First-principles data

CNb6 in P-31m was studied in PBEsol, where its density equals 8.227 g/cm³, its mean distance to the nearest neighbour equals 2.147 Å, its lattice constant a equals 5.122 Å, its lattice constant c equals 5.058 Å and its mean distance from the Nb site to its first shell of neighbours equals 2.147 Å. Mn2CrGa3 in P4/mmm was studied in r2SCAN (remark: not the ground state), where its density equals 7.153 g/cm³, its mean distance to the nearest neighbour equals 2.695 Å, its lattice constant a equals 2.779 Å, its lattice constant c equals 22.31 Å and its mean distance from the Cr site to its 12 nearest neighbours equals 2.745 Å. Within r2SCAN, AgAuNa2Te2 in Pmmn is found to have a density of 6.302 g/cm³ and a mean distance to the nearest neighbour of 2.922 Å. Ga3Pt5 in Pbam was studied in r2SCAN, where its density equals 16.52 g/cm³, its mean distance to the nearest neighbour equals 2.574 Å, its lattice constant a equals 5.528 Å, its lattice constant b equals 10.92 Å, its lattice constant c equals 3.945 Å and its mean distance from the Ga site to its 12 nearest neighbours equals 2.782 Å. Within r2SCAN, AgMo in R-3m is found to have a density of 10.39 g/cm³, a mean distance to the nearest neighbour of 2.756 Å, a lattice constant a of 2.756 Å, a lattice constant c of 14.86 Å and a shortest distance from Mo to another atom of 2.756 Å. Within PBEsol, CsNaO4Os in I-4 is found to have a density of 4.227 g/cm³, a mean distance to the nearest neighbour of 2.062 Å, a lattice constant a of 6.343 Å, a lattice constant c of 8.009 Å and a mean distance from the Na site to its 4 nearest neighbours of 2.326 Å. Within r2SCAN, Cd3Ag2Zn2P4 in P-3m1 is found to have a density of 6.343 g/cm³, a mean distance to the nearest neighbour of 2.582 Å, a lattice constant a of 4.126 Å, a lattice constant c of 14.34 Å and a mean distance from the Cd site to its 12 nearest neighbours of 3.102 Å. Rb2Li2ZrSe4 in C222 was studied in PBEsol, where its density equals 3.745 g/cm³, its mean distance to the nearest neighbour equals 2.778 Å, its lattice constant a equals 6.227 Å, its lattice constant b equals 13.58 Å, its lattice constant c equals 6.205 Å and its mean distance from the Se site to its 3 nearest neighbours equals 2.578 Å.